1. transition state of the gas-phase ligand exchange WH2Cp2 + BCl3 → WHCp2Cl + BHCl2, along the singlet reaction coordinate: ωB97X-D3(BJ) forming B–H bond length 1.22 Å, B–H Mayer bond order (forming bond) 0.75